HSE06 hybrid DFT gives CaThV2O8 (I-4m2) an E_f of -3.10 eV/atom.

r2SCAN meta-GGA predicts that ScMoGe (P-62m) has an E_f of -0.44 eV/atom.

r2SCAN+rVV10 predicts that Bi2O2S (I4/mmm) has an E_f of -1.11 eV/atom.

r2SCAN meta-GGA gives FeAlO3 (R-3) an E_f of -2.44 eV/atom.

vdW-DF3-opt2 predicts that Cu2Sn (P4/nmm) has an E_f of -0.01 eV/atom.

r2SCAN meta-GGA predicts that TmTaB4 (P6/mmm) has an E_f of -0.86 eV/atom.

DFT (PBEsol) predicts that AlTaO4 (C2/m) has an E_f of -2.99 eV/atom.

vdW-DF-cx predicts that Nb3Se2 (I4/mmm) has an E_f of -0.63 eV/atom.

r2SCAN meta-GGA predicts that Hf2MnZn (P4/mmm) has an E_f of -0.16 eV/atom.

HSE06 hybrid DFT gives Ba4Ga2O7 (P2_1/c) an E_f of -2.49 eV/atom.

PBE0 predicts that BiAl(BO3)2 (R-3) has an E_f of -2.36 eV/atom.

r2SCAN+rVV10 predicts that beryllium diphosphide (I4_1/amd) has an E_f of -0.34 eV/atom.